V3N2 [C2/m], (131) face
functional: r2SCAN
E_vac − EF: 3.49 eV

PrPt8P2 [C2/m], (001) face
functional: r2SCAN
E_vac − EF: 5.14 eV

HfTiSb [Pnma], (101) face
functional: r2SCAN
E_vac − EF: 3.81 eV

double perovskite Ca2FeMoO6, (010) face
functional: r2SCAN
E_vac − EF: 4.37 eV